formula, symmetry, theory, remark, formation energy [eV per atom]
Ag2BiSbSe4, "Imma, no. 74", r2SCAN+SOC, doubtful: it includes the strain energy of another functional's geometry, -0.22
Ag3Cu, "P63/mmc, no. 194", DFT-r2SCAN, -, 0.09
Sc2HfRu3, "P4/mmm, no. 123", DFT-PBEsol, -, -0.62
AlIn2Ga5As7Sb, "Pm, no. 6", SCAN+rVV10, doubtful: it includes the strain energy of another functional's geometry, -0.29
Mn9SiGe2, "P-3m1, no. 164", DFT-PBEsol, -, -0.12
Cs2I3Br, Cm, DFT-HSE06, -, -1.30
Ti2BN, "Cmcm, no. 63", PET-MAD-S 1.6 (machine-learned potential), -, -1.49
SrAu2AgGe, "Imm2, no. 44", DFT-PBEsol, -, -0.43
Ba2InGaO5, "Cm, no. 8", DFT (LDA), doubtful: it includes the strain energy of another functional's geometry, -2.37
Y2PdGa2, "C2/m, no. 12", r2SCAN+SOC, doubtful: it includes the strain energy of another functional's geometry, -0.87
Mg2Zn4Se2S3Te, "Cm, no. 8", OFR2, doubtful: it includes the strain energy of another functional's geometry, -0.93
Ba2GeBi2, "C2/m, no. 12", DFT-PBEsol, -, -0.69